BiZn2VO6 (P-1, triclinic) | r2SCAN | high-frequency dielectric constant: 4.60 | lowest optical phonon frequency at Γ: 65 1/cm | ω_max(Γ) with LO–TO splitting: 916 1/cm | mean polar phonon frequency: 139 1/cm
NaCaBe2(BO3)2F (Cc, monoclinic) | r2SCANh | high-frequency dielectric constant: 2.50 | lowest optical phonon frequency at Γ: 66 1/cm | ω_max(Γ) with LO–TO splitting: 1439 1/cm
ZrVO4 (P2/c) | HSE06, on the structure from r2SCAN+U | high-frequency dielectric constant: 5.53
BaCaF4 (Cmc21, orthorhombic) | r2SCAN | high-frequency dielectric constant: 2.20